DFT results

H₃C–SiH₃ bond insertion by GeCl₂ by MP2 (Psi4) → activation barrier for insertion 159.46 kJ/mol, net energy change from reactants to products -59.06 kJ/mol
H₃C–SiH₃ bond insertion by Al(NH₂) by OrbMol (a learned potential, on PBE0 structures) → activation barrier for insertion 160.59 kJ/mol, net energy change from reactants to products -87.18 kJ/mol, singlet–triplet gap of the inserting species 130.87 kJ/mol
H₃Si–GeH₃ bond insertion by GeH₂ by CCSD(T) (PySCF, jul-cc-pV(D+d)Z) → activation barrier for insertion 25.40 kJ/mol, net energy change from reactants to products -168.60 kJ/mol, singlet–triplet gap of the inserting species 103.64 kJ/mol
H₃C–SiH₂SiH₃ bond insertion by CHI by CCSD(T) at the basis limit → activation barrier for insertion 22.87 kJ/mol, net energy change from reactants to products -366.49 kJ/mol, singlet–triplet gap of the inserting species 21.16 kJ/mol
H₃Si–SiH₂OH bond insertion by SiHF by OrbMol (a learned potential, on PBE0 structures) → activation barrier for insertion 7.14 kJ/mol, net energy change from reactants to products -168.70 kJ/mol, singlet–triplet gap of the inserting species 179.26 kJ/mol